Simulation summary

Crystal	Case	Functional	Reaction entropy at 298 K and 1 bar [J/(mol K)]	Zero-point contribution to the reaction enthalpy [kJ/mol]
the gas-phase protolysis WF6 + HN(CH3)2 → W(N(CH3)2)F5 + HF	-	ωB97X-D3(BJ)	-2.1	-9.3
gas-phase abstraction Ir(MeCp)(chd) + NH2 → Ir(cyclo[C(CH2)CHCHCHCH])(chd) + NH3	chd: 1,3-cyclohexadiene	ωB97X-D3(BJ)	-1.0	3.8